GGA-PBE gives BaSrTi2O6 in Imm2, no. 44 (under biaxial strain of +1.2% in the (010) plane) a directionally averaged hole effective mass (harmonic mean) of 1.336 m_0, an energy relative to the unstrained structure of 1.400 meV/atom and an average of the two in-plane principal stresses (tension taken as positive) of 1.611 GPa.
GGA-PBEsol gives Mg2SnHfO6 in R3, no. 146 a directionally averaged hole effective mass (harmonic mean) of 1.852 m_0.